[hybrid DFT (HSE06)] neptunium dodecaboride in No. 225: magnetic moment = 0.24 Bohr magnetons per atom
[BEEF-vdW] Co₄InO₈ in No. 216: magnetic moment = 0.08 Bohr magnetons per atom
[PBEsol+SOC] MnAu₂Ga(110) surface in No. 225, slab thickness = 4.5 Å: magnetic moment = 1.12 Bohr magnetons per atom
[DFT (LDA)] CoPtNi₃(112̄0) surface in No. 160, slab thickness = 6.4 Å: magnetic moment = 0.85 Bohr magnetons per atom
[DFT (r2SCAN)] VMoRu(100) surface in No. 129, slab thickness = 4.5 Å (remark: doubtful): magnetic moment = 0.56 Bohr magnetons per atom
[N12] TiZrCoSi2 in F222: magnetic moment = 0.17 Bohr magnetons per atom
[MS-B86bl] MnNiCu2 in I-4m2, (100) surface, 7.2 Å film: magnetic moment = 1.16 Bohr magnetons per atom
[mBEEF] BaMnPF(100) surface in No. 129, slab thickness = 7.9 Å: magnetic moment = 1.00 Bohr magnetons per atom
[DFT (LDA)] CsCuF₃(100) surface in No. 127, slab thickness = 12.9 Å: magnetic moment = 0.00 Bohr magnetons per atom
[GAM] americium trichloride(0001) surface in No. 176, slab thickness = 8.2 Å: magnetic moment = 1.50 Bohr magnetons per atom
[DFT (r2SCAN)] AlCoNiAg in No. 47: magnetic moment = 0.30 Bohr magnetons per atom
[hybrid DFT (HSE06)] Zr₂FeSi₂(010) surface in No. 12, slab thickness = 7.7 Å: magnetic moment = 0.36 Bohr magnetons per atom
[DFT (r2SCAN)] Nb₄Mn₆SiGe in No. 164: magnetic moment = 0.69 Bohr magnetons per atom
[DFT (PBEsol)] Co₅CuGa₄(110) surface in No. 123, slab thickness = 8.0 Å: magnetic moment = 0.22 Bohr magnetons per atom
[DFT (r2SCAN)] Cs₂RbMnO₄ in No. 44: magnetic moment = 0.25 Bohr magnetons per atom
[optPBE-vdW] cerium iodosulfide in No. 61: magnetic moment = 0.33 Bohr magnetons per atom
[DFT (r2SCAN)] Ni₂MnGa(100) surface in No. 139, slab thickness = 5.6 Å: magnetic moment = 1.14 Bohr magnetons per atom
[PBEsol+SOC] Ti5Co3Al2 in P4/mmm: magnetic moment = 0.09 Bohr magnetons per atom
[DFT (r2SCAN)] Fe₃Co(100) surface in No. 129, slab thickness = 8.4 Å: magnetic moment = 2.64 Bohr magnetons per atom
[DFT (PBEsol)] HoRu₂Ge₂(100) surface in No. 139, slab thickness = 4.2 Å: magnetic moment = 0.89 Bohr magnetons per atom
[hybrid DFT (HSE06)] gadolinium ditelluride in No. 129: magnetic moment = 2.34 Bohr magnetons per atom
[r²SCAN+rVV10] cobalt(II) pyrovanadate(010) surface in No. 12, slab thickness = 4.2 Å: magnetic moment = 0.55 Bohr magnetons per atom
[EV93] U₂Ir₂Tl in No. 127: magnetic moment = 0.62 Bohr magnetons per atom
[DFT (PBEsol)] CoPt2 in P-62m, (10-10) surface, 12.6 Å film: magnetic moment = 0.94 Bohr magnetons per atom